Simulation summary

| compound | space group | system | theory | result |
|---|---|---|---|---|
| ferroelectric orthorhombic HfO<sub>2</sub> | - | Zr dopant on a Hf site neighboring a Mg dopant on a Hf site (Zr<sub>Hf</sub>–Mg<sub>Hf</sub>) | r²SCAN | (0/-2) charge transition level above the VBM 0.51 eV |
| Sc<sub>3</sub>P<sub>2</sub>(001) slab | Pnma | Sc-terminated, with Sc and P beneath and, on the other side, P-terminated, with Sc beneath | r²SCAN | γ<sub>avg</sub> 1.16 J m-2; mean surface stress (f<sub>xx</sub> + f<sub>yy</sub>)/2 (tension positive) 0.9 N/m |